First-principles data

## beta-Si3N4 (space group No. 176), V_N–V_Si complex, charge +1, spin 1, on the N site with 3 Si at a mean 1.73 Å, about C1 symmetry, nucleus: N with 2 Si at 1.71 to 1.72 Å, 3.02 Å from the atom with the most spin
r2SCAN on HSE06 geometries results
remark: in a test radical the isotropic part was over 25% off the all-electron value
isotropic ¹⁴N hfcc: 28.0 MHz
nitrogen-14 anisotropic hyperfine parameter (A∥ − a)/2: 17.6 MHz